Computed values

At the DFT (r2SCAN) level, TaV2Sn (P4/mmm) shows a field gradient Vzz (Ta) of 21.9 ×10²¹ V/m², a field gradient's asymmetry (Ta) of 0.00, a quadrupole coupling size (Ta) of 1681 MHz, a highest NQR line (Ta) of 360 MHz, a field gradient Vzz (V) of -3.65 ×10²¹ V/m² and a field gradient's asymmetry (V) of 0.00. At the DFT (r2SCAN) level, Fe₄Ru₈Ga₃Ge (R3̄m) shows a field gradient Vzz (Ge) of -0.18 ×10²¹ V/m², a field gradient's asymmetry (Ge) of 0.00, a quadrupole coupling size (Ge) of 0.832 MHz and a highest NQR line (Ge) of 0.139 MHz. According to r²SCAN+rVV10, K₄ThSe₄ (C2/m) has a theoretical band gap of 2.0 eV. At the r²SCAN+rVV10 level, Bi₂InSe₄ (R3̄m) shows an elastic constant (C11) of 57.0 GPa, an elastic constant (C12) of 29.9 GPa, an elastic constant (C13) of 28.6 GPa, an elastic constant (C33) of 42.2 GPa, an elastic constant (C44) of 19.5 GPa and an elastic constant (C14) of 10.9 GPa. At the r²SCAN+rVV10 level, Zn2Br3Cl (Pmm2) shows an elastic constant (C11) of 61.4 GPa, an elastic constant (C12) of 2.7 GPa, an elastic constant (C13) of 12.9 GPa, an elastic constant (C22) of 57.5 GPa, an elastic constant (C23) of 12.4 GPa and an elastic constant (C33) of 20.5 GPa. According to r²SCAN shifted to the HSE06 gap, BaBiNbO6 (P-31c) has a refractive index at long wavelengths of 2.06, an electronic permittivity of 4.26, a refractive index at 589 nm of 2.16, a birefringence at long wavelengths of 0.183, a birefringence at 589 nm of 0.233 and a Abbe number of 14. According to DFT (r2SCAN), LaMg₄Ru (Pmma) has an interband ε2 (3 eV) of 9.4 and an interband ε2 (5 eV) of 4.6. According to DFT (r2SCAN), Nb₂Mn₃Fe (P6₃/mmc) has an electrons per atom (filled shells, Nb 4d) of 4.4, a band centre from the Fermi level (filled shells, Nb 4d) of -2.29 eV, an electrons per atom (filled shells, Mn 3d) of 5.8, a band centre from the Fermi level (filled shells, Mn 3d) of -2.35 eV, an electrons per atom (filled shells, Fe 3d) of 6.8 and a band centre from the Fermi level (filled shells, Fe 3d) of -2.37 eV. According to DFT (r2SCAN), CuPtSbS₂ (Cmc2₁) has a nearest neighbours (Cu–S) of 2.25 Å, a nearest neighbours (Pt–S) of 2.45 Å and a nearest neighbours (Sb–S) of 2.46 Å. At the r²SCAN+rVV10 level, Sr₃Zn₂Bi₄ (C2/m) shows a permittivity at 633 nm (ε1) of 8.3 and a permittivity at 633 nm (ε2) of 13. According to DFT (r2SCAN), Co₂Si (Pbcm) has a states at the Fermi level per eV per atom of its element (Co 3d) of 0.52 and a states at the Fermi level per eV per atom of its element (Si 3p) of 0.13. According to DFT (r2SCAN), CaScAu₄Ga₂ (R3̄m) has a permittivity at 633 nm (ε1) of -12 and a permittivity at 633 nm (ε2) of 11. At the r²SCAN+rVV10 level, La2GeSe (P4/mmm) shows a field gradient Vzz (Ge) of -1.54 ×10²¹ V/m², a field gradient's asymmetry (Ge) of 0.00, a quadrupole coupling size (Ge) of 7.30 MHz, a highest NQR line (Ge) of 1.22 MHz, a field gradient Vzz (Se) of -3.12 ×10²¹ V/m² and a field gradient's asymmetry (Se) of 0.00. According to r²SCAN with spin–orbit coupling, Na2AsTe2 (P212121) has a r2SCAN gap with the coupling of 1.29 eV. At the r²SCAN+U+rVV10 level, Na3Tl3VI8 (R-3m) shows a sizes of spin moments (with spin-orbit coupling, V) of 2.73 μB. At the r²SCAN with spin–orbit coupling level, NaBiS2 (R-3m) shows a valence spin splitting of 0.00 meV, a valence spin splitting coefficient α of 0.00 eV Å, a conduction spin splitting of 0.00 meV and a conduction spin splitting coefficient α of 0.00 eV Å.